crystal	space group	system	theory	remark	surface formation energy [J m-2]
PdAlO4(310) slab	I41md	-	r2SCAN	-	1.34
Cs2PdI4(001) slab	P4/mmm	-	r2SCAN+rVV10	-	0.23
Sn3GeO8	P21/c	(010) surface	r2SCAN	-	1.36
MgSn2S3(102) slab	Pnma	-	r2SCAN	may be polar	0.23
BeTe(301) slab	P42/mnm	-	r2SCAN+rVV10	-	0.47
Y2BiScS6(110) slab	Ibca	-	r2SCAN	-	0.58
Fe3Te4(210) slab	Fd-3m	-	r2SCAN	perhaps lowered by a distortion	0.35
K2ZrSnTe4(011) slab	P2/c	-	r2SCAN+rVV10	-	0.38
Ag2Te2Se(11-2) slab	R-3m	-	r2SCAN+rVV10	-	0.44
CaPb2S3(130) slab	Immm	-	r2SCAN+rVV10	-	0.46
Pt2ZnAl	P21	(100) surface	r2SCAN+rVV10	-	1.68
Hf7Mo9Si8(101) slab	Pm	-	r2SCAN	-	2.48